optB86b-vdW on r2SCAN geometries predicts that Ga diffusing by the vacancy mechanism in TiSi (titanium monosilicide) in Pnma (on Si's site, paired with a vacancy of Si, axes b < c < a) (remark: the same calculation in r2SCAN missed its lab check) has an activation energy of diffusion at a fixed vacancy concentration of 2.81 eV.

PBEsol on r2SCAN geometries predicts that Au diffusing by the vacancy mechanism in IrSi (iridium monosilicide) in Pnma (on Si's site, paired with a vacancy of Si, axes b < a < c) (remark: the same calculation in r2SCAN missed its lab check) has an activation energy of diffusion at a fixed vacancy concentration of 0.59 eV.

PBEsol on r2SCAN geometries gives Ni diffusing by the vacancy mechanism in RhAl (rhodium aluminide) in Pm-3m (on Al's site, paired with a vacancy of Al) (remark: the same calculation in r2SCAN missed its lab check) an activation energy of diffusion at a fixed vacancy concentration of 3.05 eV.

RPBE on r2SCAN geometries gives Ir diffusing by the vacancy mechanism in MoP (molybdenum phosphide) in P-6m2 (on P's site, paired with a vacancy of P) (remark: the same calculation in r2SCAN missed its lab check; an upper bound) an activation energy of diffusion at a fixed vacancy concentration of 1.31 eV.

PBEsol on r2SCAN geometries gives V migration by the vacancy mechanism in TaSi2 in P6222 (on Ta's site, paired with a vacancy of Ta) (remark: the same calculation in r2SCAN missed its lab check; an upper bound) an activation energy of diffusion at a fixed vacancy concentration of 5.51 eV.

optB86b-vdW on r2SCAN geometries predicts that Y migration by the vacancy mechanism in IrAl in Pm-3m (on Ir's site, paired with a vacancy of Ir) (remark: the same calculation in r2SCAN missed its lab check; may not be converged with the cell's size; an upper bound) has an activation energy of diffusion at a fixed vacancy concentration of 3.46 eV.

optB86b-vdW on r2SCAN geometries gives Cd migration by the vacancy mechanism in PtAl2 in Fm-3m (on Al's site, paired with a vacancy of Al) (remark: the same calculation in r2SCAN missed its lab check) an activation energy of diffusion at a fixed vacancy concentration of 0.76 eV.

DFT (r2SCAN) gives Nb diffusing by the vacancy mechanism in RuSi (ruthenium monosilicide) in Pm-3m (on Ru's site, paired with a vacancy of Ru) (remark: this method missed its lab check; may not be converged with the cell's size; an upper bound) an activation energy of diffusion at a fixed vacancy concentration of 3.43 eV.

DFT (r2SCAN) gives Ge diffusing by the vacancy mechanism in W2C (ditungsten carbide) in P-31m (on W's site, paired with a vacancy of W) (remark: this method missed its lab check) an activation energy of diffusion at a fixed vacancy concentration of 1.78 eV.

PBEsol on r2SCAN geometries predicts that Be diffusing by the vacancy mechanism in AlSc in Pm-3m (on Al's site, paired with a vacancy of Al) (remark: the same calculation in r2SCAN missed its lab check; the whole cell distorts, so it may depend on the cell's size; an upper bound) has an activation energy of diffusion at a fixed vacancy concentration of 2.65 eV.

PBEsol on r2SCAN geometries gives Be diffusing by the vacancy mechanism in TaN (tantalum nitride) in P-6m2 (on Ta's site, paired with a vacancy of Ta) (remark: the same calculation in r2SCAN missed its lab check; a structure wasn't relaxed in its final electronic state) an activation energy of diffusion at a fixed vacancy concentration of 1.66 eV.

PBEsol on r2SCAN geometries gives Ni migration by the vacancy mechanism in Ta2AlC in P63/mmc (on Al's site, paired with a vacancy of Al) (remark: the same calculation in r2SCAN missed its lab check; a lower path may be missing) an activation energy of diffusion at a fixed vacancy concentration of 0.81 eV.

RPBE on r2SCAN geometries predicts that Rh migration by the vacancy mechanism in V2N in P-31m (on V's site, paired with a vacancy of V) (remark: the same calculation in r2SCAN missed its lab check) has an activation energy of diffusion at a fixed vacancy concentration of 2.18 eV.

RPBE on r2SCAN geometries predicts that Sb diffusing by the vacancy mechanism in Pd2Si (palladium silicide) in P-62m (on Pd's site, paired with a vacancy of Pd) (remark: the same calculation in r2SCAN missed its lab check; the whole cell distorts, so it may depend on the cell's size; an upper bound) has an activation energy of diffusion at a fixed vacancy concentration of 0.77 eV.

PBEsol on r2SCAN geometries gives Cd diffusing by the vacancy mechanism in Ti3SiC2 (titanium silicon carbide) in P63/mmc (on Si's site, paired with a vacancy of Si) (remark: the same calculation in r2SCAN missed its lab check) an activation energy of diffusion at a fixed vacancy concentration of 0.81 eV.

RPBE on r2SCAN geometries gives V migration by the vacancy mechanism in Ta2C in P-3m1 (on Ta's site, paired with a vacancy of Ta) (remark: the same calculation in r2SCAN missed its lab check) an activation energy of diffusion at a fixed vacancy concentration of 3.07 eV.